Simulation summary

formula; case; functional; remark; result
amorphous form of InGaZnO4; In atom (bonded to 6 O at 2.08 to 2.45 Å), defect-free, quenched sample 7; r2SCAN with semicore states; "such values missed their lab check, which had only other elements; a learned potential made the glass"; ¹¹⁵In quadrupolar coupling constant C_Q 341 MHz
non-crystalline In–Ga–Zn oxide with [In]:[Ga]:[Zn] = 1:3:2; "In atom (neighbours O at 2.05, 2.09, 2.10 and 2.16 Å; nearest metal Ga at 3.17 Å; 2.1 Å from the defect) at an O vacancy (charge +2; the missing O was bonded to 2 In, 1 Ga and 1 Zn; nearest metals In at 2.1 Å, Ga at 2.2 Å, Zn at 2.5 Å, Zn at 3.6 Å and In at 3.6 Å)"; r2SCAN; "such values missed their lab check, which had only other elements; a learned potential made the glass"; "¹¹⁵In quadrupolar coupling constant C_Q -173 MHz; electric field gradient asymmetry parameter 0.66"
amorphous In-Ga-Zn oxide (In:Ga:Zn = 2:1:1); In atom (bonded to 5 O at 2.06 to 2.17 Å), defect-free, quenched sample 1; r2SCAN with semicore states; "such values missed their lab check, which had only other elements; a learned potential made the glass"; ¹¹⁵In quadrupolar coupling constant C_Q -180 MHz
amorphous In-Ga-Zn oxide (In:Ga:Zn = 1:2:1); "In atom (bonded to 6 O; 3.25 Å from the defect) at interstitial H (charge -1; as a hydroxyl; nearest metals Ga at 2.4 Å, In at 2.5 Å, Ga at 3.0 Å, In at 3.3 Å and Ga at 3.3 Å)"; HSE06 on r2SCAN geometries; "such values missed their lab check, which had only other elements; a learned potential made the glass; metals trap two of the electrons, and in HSE06 such forms are almost never as stable as charge +1; includes a lasting rearrangement of the glass"; ¹¹⁵In quadrupolar coupling constant C_Q -86 MHz
non-crystalline In–Ga–Zn oxide with [In]:[Ga]:[Zn] = 4:2:3; "In atom (bonded to 6 O; 3.80 Å from the defect) at interstitial H (charge -1; as H on metal; nearest metals Zn at 1.7 Å, Zn at 1.8 Å, In at 2.4 Å, In at 3.2 Å and Ga at 3.2 Å)"; LAK on r2SCAN geometries; "such values missed their lab check, which had only other elements; a learned potential made the glass; usually not the lowest form at this charge; includes a lasting rearrangement of the glass"; ¹¹⁵In quadrupolar coupling constant C_Q 127 MHz
amorphous In-Ga-Zn oxide (In:Ga:Zn = 3:1:1); "In atom (bonded to 6 O; 3.55 Å from the defect) at interstitial H (charge -1; as H on metal; nearest metals In at 1.7 Å, In at 2.1 Å, In at 3.1 Å, In at 3.5 Å and Ga at 4.0 Å)"; LAK on r2SCAN geometries; "such values missed their lab check, which had only other elements; a learned potential made the glass; usually not the lowest form at this charge; includes a lasting rearrangement of the glass; the sign means little, as η is near 1"; ¹¹⁵In quadrupolar coupling constant C_Q -172 MHz
amorphous In-Ga-Zn oxide (In:Ga:Zn = 3:1:2); "In atom (bonded to 5 O; to 6 O without the defect; 2.19 Å from the defect) at an O vacancy (charge +2; the missing O was bonded to 2 In and 2 Zn; nearest metals Zn at 1.9 Å, In at 2.2 Å, In at 2.3 Å, Zn at 2.5 Å and In at 3.6 Å)"; r2SCAN; "such values missed their lab check, which had only other elements; a learned potential made the glass; the sign means little, as η is near 1"; "¹¹⁵In quadrupolar coupling constant C_Q -315 MHz; electric field gradient asymmetry parameter 0.90"
non-crystalline In–Ga–Zn oxide with [In]:[Ga]:[Zn] = 4:1:1; "In atom (neighbours O at 2.13, 2.13, 2.18, 2.21 and 2.23 Å; H at 1.86 Å; nearest metal Ga at 3.13 Å; 1.86 Å from the defect) at an O vacancy holding one H (charge -1; as H on metal; the missing O was bonded to 3 In and 1 Ga; nearest metals In at 1.6 Å, In at 1.7 Å, In at 2.5 Å, In at 3.3 Å and In at 3.4 Å)"; HSE06 on r2SCAN geometries; "such values missed their lab check, which had only other elements; a learned potential made the glass; it may ionize in a larger cell; metals trap two of the electrons, and in HSE06 such forms are almost never as stable as charge +1; the sign means little, as η is near 1"; "¹¹⁵In quadrupolar coupling constant C_Q -117 MHz; electric field gradient asymmetry parameter 0.96"
amorphous In2O3; In atom (bonded to 6 O at 2.06 to 2.40 Å), defect-free, quenched sample 2; HSE06 on r2SCAN geometries; "such values missed their lab check, which had only other elements; a learned potential made the glass"; ¹¹⁵In quadrupolar coupling constant C_Q -103 MHz
amorphous indium zinc oxide with an atomic In:Zn ratio of 1:1; In atom (bonded to 5 O at 2.05 to 2.34 Å), defect-free, quenched sample 1; HSE06 on r2SCAN geometries; "such values missed their lab check, which had only other elements; a learned potential made the glass"; ¹¹⁵In quadrupolar coupling constant C_Q -301 MHz
non-crystalline In–Ga–Zn oxide with [In]:[Ga]:[Zn] = 10:1:1; "In atom (bonded to 6 O; 3.07 Å from the defect) at interstitial H (charge -1; as a hydroxyl; nearest metals Ga at 2.4 Å, In at 2.8 Å, In at 3.0 Å, In at 3.1 Å and In at 3.1 Å)"; r2SCAN; "such values missed their lab check, which had only other elements; a learned potential made the glass; metals trap two of the electrons, and in HSE06 such forms are almost never as stable as charge +1; includes a lasting rearrangement of the glass"; "¹¹⁵In quadrupolar coupling constant C_Q 126 MHz; electric field gradient asymmetry parameter 0.51"
amorphous indium gallium oxide with an atomic In:Ga ratio of 3:1; "In atom (bonded to 5 O and 1 H; to 6 O without the defect; 1.94 Å from the defect) at an O vacancy holding two H (charge 0; as two H on metals; the missing O was bonded to 1 In and 2 Ga; nearest metals Ga at 1.9 Å, Ga at 2.0 Å, In at 2.3 Å, In at 3.2 Å and Ga at 3.2 Å)"; HSE06 on r2SCAN geometries; "such values missed their lab check, which had only other elements; a learned potential made the glass"; ¹¹⁵In quadrupolar coupling constant C_Q -179 MHz
non-crystalline In–Ga–Zn oxide with [In]:[Ga]:[Zn] = 2:1:2; "In atom (bonded to 5 O; 3.61 Å from the defect) at an O vacancy holding one H (charge -1; as H on metal; the missing O was bonded to 1 In, 1 Ga and 1 Zn; nearest metals Ga at 1.9 Å, Zn at 1.9 Å, In at 2.2 Å, In at 3.5 Å and Ga at 3.5 Å)"; HSE06 on r2SCAN geometries; "such values missed their lab check, which had only other elements; a learned potential made the glass; it may ionize in a larger cell; metals trap two of the electrons, and in HSE06 such forms are almost never as stable as charge +1; the sign means little, as η is near 1"; ¹¹⁵In quadrupolar coupling constant C_Q 162 MHz
non-crystalline In–Ga–Zn oxide with [In]:[Ga]:[Zn] = 3:2:1; "In atom (bonded to 6 O; 2.69 Å from the defect) at interstitial H (charge +1; as a hydroxyl; nearest metals In at 2.5 Å, In at 2.7 Å, In at 2.7 Å, In at 2.9 Å and Ga at 2.9 Å)"; r2SCAN; "such values missed their lab check, which had only other elements; a learned potential made the glass"; "¹¹⁵In quadrupolar coupling constant C_Q -132 MHz; electric field gradient asymmetry parameter 0.79"
amorphous indium gallium oxide with an atomic In:Ga ratio of 1:2; "In atom (bonded to 6 O; 2.70 Å from the defect) at an O vacancy holding two H (charge +2; as one H on metal and a hydroxyl; the missing O was bonded to 1 In and 2 Ga; nearest metals Ga at 1.8 Å, In at 2.1 Å, Ga at 2.2 Å, In at 3.3 Å and Ga at 3.6 Å)"; LAK on r2SCAN geometries; "such values missed their lab check, which had only other elements; a learned potential made the glass; the structure isn't a minimum in HSE06"; ¹¹⁵In quadrupolar coupling constant C_Q -157 MHz
non-crystalline In–Ga–Zn oxide with [In]:[Ga]:[Zn] = 1:1:2; "In atom (bonded to 5 O; 3.24 Å from the defect) at interstitial H (charge +1; as a hydroxyl; nearest metals In at 2.5 Å, Zn at 2.5 Å, Zn at 2.5 Å, Ga at 2.9 Å and In at 3.2 Å)"; LAK on r2SCAN geometries; "such values missed their lab check, which had only other elements; a learned potential made the glass"; ¹¹⁵In quadrupolar coupling constant C_Q -179 MHz